Q: What does HSE06 give for In3TiSe3S2 in #143?
A: The computed minimum vertical gap between the valence and conduction bands is 0.51 eV and the computed energy gap including spin-orbit interaction is 0.47 eV.

Task: estimate the HSE06 result for delta-LiAlO2.
Answer: computed minimum vertical gap between the valence and conduction bands 8.37 eV, density ρ 3.54 g/cm3 and energy relative to competing phases 34 meV atom⁻¹
In the lab, it shows a density of 3.51 g/cm³ (δ).

Task: estimate the HSE06 result for forsterite (Mg2SiO4) in Pnma.
Answer: computed minimum vertical gap between the valence and conduction bands 6.70 eV, density ρ 3.23 g/cm3 and energy relative to competing phases -31 meV atom⁻¹
When Mg2SiO4 (Pnma) is measured, the band gap is 8.7 eV (forsterite, 300 K, normal-incidence specular reflectance) and the density is 3.22 g/cm³ (olivine).

Task: estimate the HSE06 result for ZrSn(BO3)2 in #148.
Answer: computed minimum vertical gap between the valence and conduction bands 4.64 eV